Simulation summary

crystal	space group	method	result
CH₃NH₃F	R3m	DFT-HSE06	computed band gap 8.03 eV
YbPdC₂O₆	P1̄	DFT-r2SCAN	number of electrons in occupied 5d states per Yb atom 1.0; Yb 5d-band center vs. E_F (occupied states) -6.43 eV; number of electrons in occupied 4f states per Yb atom 13.4; Yb 4f-band center vs. E_F (occupied states) -1.37 eV; number of electrons in occupied 4d states per Pd atom 8.9; Pd 4d-band center vs. E_F (occupied states) -1.59 eV
LiRbTeS₃	Cmcm	r2SCAN+rVV10 shifted to the HSE06 gap	real part of the refractive index for E ∥ a at 589 nm 4.19; RI at 589 nm (along b) 3.18; n_c(589 nm) 3.27
Li2Mg2NiPtIn2	P-4m2	DFT-r2SCAN	Re(ε) at 633 nm -6.9; imaginary part of the dielectric constant at a wavelength of 633 nm 9.2
HgBiSbS₄	C2/m	r2SCAN+rVV10	average electron effective mass 0.33 mₑ
Zn₃Ni₂Yb	P6/mmm	DFT-r2SCAN	size of the Zn NMR quadrupolar coupling C_Q 19.1 MHz; highest Zn NQR frequency 5.46 MHz
TlPdCl3	Pm-3m	DFT-r2SCAN	thallium electric field gradient (V_zz) 0.00 ×10²¹ V/m²; palladium electric field gradient (V_zz) 0.00 ×10²¹ V/m²; chlorine electric field gradient (V_zz) 22.1 ×10²¹ V/m²; EFG asymmetry parameter η at the Cl site 0.00; size of the Cl NMR quadrupolar coupling C_Q 43.6 MHz; highest Cl NQR frequency 21.8 MHz
ordered Hg₀.₅Zn₀.₅F₃	P1̄	DFT-r2SCAN	formation energy from the elements -1.57 eV/atom
PtPd₂Sr₄	R3̄m	DFT-r2SCAN	formation energy from the elements -0.58 eV/atom
MnF₃	Pm3̄m	DFT-HSE06	computed band gap in one spin channel 7.36 eV
AlPt₂HfLa	I4̄m2	DFT-r2SCAN	elastic constant C11 150 GPa; elastic constant C12 117 GPa; elastic constant C13 105 GPa; elastic constant C33 178 GPa; elastic constant C44 25.6 GPa; elastic constant C66 41.1 GPa
Sr2MgZnBi4	I-4m2	r2SCAN+rVV10	volume-normalized absorption cross section of a small nanosphere in water (400–700 nm) 9.1 μm²/μm³; volume-normalized absorption cross section of a small nanosphere in water (700–1350 nm) 12 μm²/μm³
GaFe₃	Pm3̄n	DFT-r2SCAN	average Bader volume of Fe 12.0 Å3; average Bader volume of Ga 13.4 Å3
Au₂Th₃Si₄	C2/m	DFT-r2SCAN	unscreened intraband plasma energy 2.47 eV; minimum Drude plasma frequency over polarization directions 2.11 eV; lowest plasmon energy 15.08 eV; solar absorptance of an opaque sample 45 %; T_vis of a 10 nm film 27 %; spectral width of the hyperbolic regime 0.00 eV
CaPtO3	Cmcm	DFT-r2SCAN	splitting of the top two valence bands 0.16 eV
Zn₂Ir	Cmcm	DFT-r2SCAN	elastic constant C44 63.8 GPa; elastic constant C55 106 GPa; elastic constant C66 77.5 GPa
ScZr2	Cmcm	DFT-r2SCAN	volume-normalized absorption cross section of a small nanosphere in water (400–700 nm) 13 μm²/μm³; volume-normalized absorption cross section of a small nanosphere in water (700–1350 nm) 4.8 μm²/μm³
Ra₂TeF₂	I4/mmm	r2SCAN+rVV10	average Bader volume of Ra 29.7 Å3; average Bader volume of Te 51.9 Å3; average Bader volume of F 15.9 Å3
K₃SeO₄F	I4/mcm	DFT-HSE06	computed minimum vertical gap between the valence and conduction bands 6.33 eV; computed band gap including spin-orbit coupling 6.22 eV
Al₄IrFeY₂	Amm2	DFT-r2SCAN	number of electrons in occupied 3p states per Al atom 2.3; Al 3p-band center vs. E_F (occupied states) -2.88 eV
Zn₁₆PdCa₂	R3m	DFT-r2SCAN	free-carrier plasma frequency 4.38 eV; RMS Fermi velocity 6.36 ×10⁵ m/s; product of electrical resistivity ρ and carrier mean free path λ 17.5 ×10⁻¹⁶ Ω m²; lowest Drude plasma frequency 4.12 eV; ħω_p (max) 4.87 eV; ρ × λ (best axis) 14.4 ×10⁻¹⁶ Ω m²
K2PbSc2O6	C2/m	DFT-r2SCAN	formation energy from the elements -2.48 eV/atom
CoNa₅O₂S	P4/mmm	DFT-HSE06	computed band gap 2.77 eV
LaRhSi	P4/nmm	DFT-r2SCAN	DOS at E_F 0.16 per eV per atom